O-deficient site (V_O) with added N close to the a-HfO₂/a-SiO₂ interface, at a depth of 1.2 Å in amorphous HfO₂ from interface 1
functional: TASK
remark: one site in one model; includes a wider rearrangement of the stack; the same calculation in HSE06 missed its lab check
defect level (+2/-1) above E_V of a-HfO₂: 1.40 eV